Calculated properties

At the HSE06 level, Sc2LiGa2 (P4/mbm) (remark: without LO-TO splitting) shows a maximum zone-center phonon frequency (no LO-TO splitting) of 406 cm⁻¹.
At the rVV10 level, CFN (Pmmn) (remark: without LO-TO splitting) shows a maximum zone-center phonon frequency (no LO-TO splitting) of 2283 cm⁻¹.
According to PET-OMat-S (machine-learned potential), Au4InSn2Sb (I4/mmm) (remark: without LO-TO splitting) has a maximum zone-center phonon frequency (no LO-TO splitting) of 113 cm⁻¹.
At the r²SCAN level, MnFe3C4 (Pmm2) (remark: without LO-TO splitting) shows a maximum zone-center phonon frequency (no LO-TO splitting) of 768 cm⁻¹.